With HSE06, we obtain for an interstitial Pt atom (Pt_{i}) in Zn4SeS3 (space group P-43m) (an ordered alloy) a closest platinum–sulfur distance, charge state +2 of 2.44 Å, a closest platinum–sulfur distance, charge state +1 of 2.23 Å and a closest platinum–sulfur distance, charge state 0 of 2.28 Å.